crystal	space group	theory	lattice constant a [Å]	lattice constant c [Å]
AlGaO3	R32	GGA-PBEsol	4.894	13.23